First-principles data

With PBEsol ΔSCF on r2SCAN+rVV10 geometries, we obtain for a Hf atom (in Cl2H3HfN2; bonded to 2 N and 2 Cl, and to 2 O of the surface) of the adsorbed product of the step O-HfCl3* + N2H4 → O-HfCl2(NHNH2)* + HCl (earlier: HfCl4 binds at O-H and loses Cl as HCl) on OH-terminated α-cristobalite SiO2(101) bearing 4.9 single Si–OH groups per square nanometer (coverage 0.61 per nm²) (remark: not checked against measurements; the product may have lower forms; less sure for a transition metal in a compound) a Hf 4f7/2 binding energy shift relative to Hf bonded to 4 Cl in gas-phase HfCl4 of -1.66 eV.
Calculations on polar Pca2₁ Hf0.5Zr0.5O2 containing Sc on 6.25% of cation sites together with compensating O-site vacancies on 1.56% of O sites (clamped to the polar phase's (001) plane at +3% biaxial strain, in its own lowest orientation, one quasi-random Hf15Zr15Sc2O63 cell) with DFT (PBEsol) (remark: not checked against measurements) yield an energy difference from the polar Pca2_1 film, E − E_film(Pca2_1) of -22.7 meV per formula unit.